First-principles data

LAK on r²SCAN geometries run on amorphous InGaZnO4, Zn atom (bonded to 4 O; to 5 O without the defect; 2.20 Å from the defect) at an O vacancy (charge +2; the missing O was bonded to 1 In, 1 Ga and 2 Zn; nearest metals Zn at 2.2 Å, Zn at 2.4 Å, In at 2.4 Å, Ga at 3.0 Å and In at 3.6 Å) (remark: such values missed their lab check; a learned potential made the glass; includes a lasting rearrangement of the glass) finished: ⁶⁷Zn C_Q = 28.2 MHz